DFT results

* tetragonal FeNbGe2 [P4/nmm], titanium substitutional on niobium (Ti_{Nb}), 1-in-8 replacement: r²SCAN+rVV10 (remark: doubtful: it includes the strain energy of another functional's geometry) substitution energy E_sub -0.4 eV
* Ca3GeN [Pm-3m], Pb substituting for Ge, 1 in 8: OFR2 (remark: doubtful: it includes the strain energy of another functional's geometry) substitution energy E_sub -0.2 eV
* trigonal Y2Pd6P3 [P31m], arsenic substitutional on phosphorus (As_{P}), 1-in-9 replacement: r²SCAN+D3(BJ)-ATM substitution energy E_sub 0.5 eV
* tetragonal ZrIrRhIn [I-4m2], copper substitutional on iridium (Cu_{Ir}), 1-in-8 replacement: vdW-DF3-opt1 (remark: doubtful: it includes the strain energy of another functional's geometry) substitution energy E_sub 1.3 eV
* Ag2ZnSnS4 [I-42m], Pt substituting for Ag, 1 in 8: HSE (remark: doubtful: it includes the strain energy of another functional's geometry) substitution energy E_sub 1.7 eV
* HfMo3Se2Te6 [P3m1], Br substituting for Te (site 6 of 6), 1 in 24: HSE (remark: doubtful: it includes the strain energy of another functional's geometry) substitution energy E_sub -1.2 eV
* Ga5As3Se3 [Pmm2], Ge substituting for As (site 1 of 2), 1 in 12: r²SCAN+D3(BJ)-ATM substitution energy E_sub 1.4 eV
* RhPtGe [F-43m], Pd substituting for Rh, 1 in 8: r²SCAN substitution energy E_sub 0.0 eV
* Nb [Im-3m], Zn substituting for Nb, 1 in 32: HSE substitution energy E_sub 0.0 eV
* orthorhombic La2Pd3InGa4 [C222], lead substitutional on gallium (Pb_{Ga}) (site 1 of 3), 1-in-12 replacement: r²SCAN (remark: doubtful: it includes the strain energy of another functional's geometry) substitution energy E_sub 0.8 eV
* monoclinic Au3Ag2Sn2 [C2/m], magnesium substitutional on silver (Mg_{Ag}), 1-in-8 replacement: HSE (remark: doubtful: it includes the strain energy of another functional's geometry) substitution energy E_sub -1.0 eV
* monoclinic Tl2Hg3Se4 [C2/c], arsenic substitutional on selenium (As_{Se}) (site 1 of 2), 1-in-16 replacement: MACE-MPA-0+D3(BJ) (machine-learned potential) substitution energy E_sub 1.1 eV